ZnMn2SnO6 (space group R3) by DFT-PBEsol -> total magnetic moment per atom 0.80 μB per atom
orthorhombic copper germanate by HSE03 (remark: not the ground state) -> total magnetic moment per atom 0.20 μB per atom
Al₂CuMn (space group P4/mmm) by revTPSS -> total magnetic moment per atom 0.54 μB per atom
NiGaO3 (space group P63/mmc) by PBEsol+SOC -> total magnetic moment per atom 0.20 μB per atom
β-Co2As2O7 (space group C2/m) by DFT-PBEsol (remark: doubtful: it relaxed to a cell whose proportions differ from the given one's by over 8%) -> total magnetic moment per atom 0.55 μB per atom
Cs2SrMnBr6 (space group P-3m1) by DFT-PBEsol -> total magnetic moment per atom 0.50 μB per atom
Fe₂La₂O₃S₂ (space group I4/mmm) by DFT (r2SCAN) -> total magnetic moment per atom 0.89 μB per atom
CrIr₃Ni₃V (space group P-6m2) by mBEEF -> total magnetic moment per atom 0.43 μB per atom
Au₂CoSc₃ (space group P4/mmm) by LDA+SOC -> total magnetic moment per atom 0.00 μB per atom
Cu₂Te₄VY (space group P2/m) by r2SCAN+D3(BJ)-ATM -> total magnetic moment per atom 0.28 μB per atom
GaLiMn₂O₄ (space group I-42m) by BLYP (remark: not the ground state) -> total magnetic moment per atom 1.25 μB per atom
AlCoNbNi (space group F-43m), uniaxial [111] strain of +1% by DFT (r2SCAN) -> total magnetic moment per atom 0.41 μB per atom
BiMn₂Se (space group C2/m) by DFT (r2SCAN) -> total magnetic moment per atom 2.25 μB per atom
Ni4N (space group Pm-3m) by DFT (r2SCAN) -> total magnetic moment per atom 0.38 μB per atom
Mn₇Pd (space group Fm-3m) by HISS (remark: doubtful: the cells may be in different spin or electronic states, so their differences needn't come from the stated change) -> total magnetic moment per atom 3.34 μB per atom
AsBaMn₂N (space group I4mm) by DFT (LDA) -> total magnetic moment per atom 0.47 μB per atom
BaFe₂O₆ (space group P-31m) by MGGAC (remark: not the ground state) -> total magnetic moment per atom 0.67 μB per atom
CoMnSi₄ (space group P4/mmm) by r2SCAN+SOC -> total magnetic moment per atom 0.19 μB per atom
CrCdInF6 (space group P312) by CAM-B3LYP -> total magnetic moment per atom 0.33 μB per atom
Cl₆Fr₂Mn (space group Fm-3m) by WC -> total magnetic moment per atom 0.33 μB per atom
AuNNi₂Zn (space group P4/mmm), cell parameters taken from MgNi₂AuN by AM05 -> total magnetic moment per atom 0.00 μB per atom
AuEuMg₂ (space group Cmcm) by PBEsol+U -> total magnetic moment per atom 1.83 μB per atom
As₂Ba₂CuNi (space group P-6m2), cell parameters taken from Ba₂NiAuAs₂ by DFT-PBEsol -> total magnetic moment per atom 0.03 μB per atom
Mo₂S₄V (space group C2/m) by DFT-PBEsol (remark: not the ground state) -> total magnetic moment per atom 0.23 μB per atom